Simulation summary

Compound  Case  Functional  Remark  Result
α-cristobalite SiO2(101) with 4.9 Q3 silanols (single Si-OH) per nm²  reaction O-HfBr3* + H2S → O-HfBr2(SH)* + HBr (co-reactant's ligand exchange; following O-H* + HfBr4 → O-HfBr3* + HBr; the grafted Hf is bonded to one O and one OH of the surface), 1.63 nm² slab cell  r2SCAN+rVV10  -  transition-state interatomic distance of the H–Br bond made in the reaction 1.62 Å; transition-state interatomic distance of the Hf–S bond made in the reaction 2.56 Å; transition-state interatomic distance of the S–H bond broken in the reaction 1.74 Å; transition-state interatomic distance of the Hf–Br bond broken in the reaction 3.67 Å; minimum possible magnitude of the imaginary frequency at the saddle point 68 1/cm
hydroxylated monoclinic HfO2(-111), with 2.3 terminal OH and 2.3 bridging OH per nm²  reaction O-H* + O-HfBr3* → (O)2HfBr2* + HBr (later ligand exchange; following O-H* + HfBr4 → O-HfBr3* + HBr; the grafted Hf is bonded to two O and one OH of the surface), 1.31 nm² cell  r2SCAN+rVV10  other bonds change too; the saddle may be that of another motion  transition-state interatomic distance of the H–Br bond made in the reaction 1.44 Å; transition-state interatomic distance of the O–H bond broken in the reaction 2.74 Å; TS bond length of the shorter of the two Hf–Br bonds that are cleaved 3.05 Å; TS bond length of the longer of the two Hf–Br bonds that are cleaved 3.85 Å; minimum possible magnitude of the imaginary frequency at the saddle point 156 1/cm
otherwise H-terminated Si(001)-(2×1)  reaction H* + Br* → HBr(g) (recombinative desorption) at the two atoms of one dimer (Si-H and Ge-Br), 2.36 nm² slab cell  r2SCAN+rVV10  the saddle may be that of another motion  transition-state interatomic distance of the H–Br bond made in the reaction 1.42 Å; transition-state interatomic distance of the Si–H bond broken in the reaction 4.06 Å; transition-state interatomic distance of the Ge–Br bond broken in the reaction 3.01 Å; minimum possible magnitude of the imaginary frequency at the saddle point 108 1/cm